VFeP (F$\bar{4}$3m, cubic) by DFT (PBEsol) (remark: without LO-TO splitting) -> highest Γ-point phonon frequency 378 1/cm